DFT results

According to GGA-PBEsol, triclinic Cu$_2$ScInS$_3$Te in P1, #1 (remark: doubtful) has an orientationally averaged electronic relative permittivity ε$_r$,∞ of 10.83 and a long-wavelength index of refraction (isotropic average) of 3.291.

At the r²SCAN level, BaCaIn2Al2Te8 in P422 shows an orientationally averaged electronic relative permittivity ε$_r$,∞ of 7.393 and a long-wavelength index of refraction (isotropic average) of 2.719.

According to r2SCAN+D3(BJ)-ATM, monoclinic ordered IrPTe$_{0.5}$S$_{0.5}$ in P2$_1$, #4 has an orientationally averaged electronic relative permittivity ε$_r$,∞ of 14.79 and a long-wavelength index of refraction (isotropic average) of 3.846.

According to r²SCAN, orthorhombic ordered Mg$_{0.25}$Zn$_{0.75}$Te in Amm2, #38 has an orientationally averaged electronic relative permittivity ε$_r$,∞ of 7.068 and a long-wavelength index of refraction (isotropic average) of 2.659.

At the HLE16 level, SrCl4 in P-1 shows an orientationally averaged electronic relative permittivity ε$_r$,∞ of 2.907 and a long-wavelength index of refraction (isotropic average) of 1.705.

At the r²SCAN level, monoclinic SrAgO$_2$ in C2/m, #12 ([001] axis strained uniaxially by -1.2%) (remark: doubtful) shows an orientationally averaged electronic relative permittivity ε$_r$,∞ of 9.158 and a long-wavelength index of refraction (isotropic average) of 3.026.

At the EV93 level, KYSTe in R3m shows an orientationally averaged electronic relative permittivity ε$_r$,∞ of 5.483, a long-wavelength index of refraction (isotropic average) of 2.341 and an optical birefringence (extraordinary minus ordinary) of -0.419.

According to EV93, tetragonal RbLiMoO$_4$ in I-4, #82 has an orientationally averaged electronic relative permittivity ε$_r$,∞ of 2.536, a long-wavelength index of refraction (isotropic average) of 1.592 and an optical birefringence (extraordinary minus ordinary) of 0.007.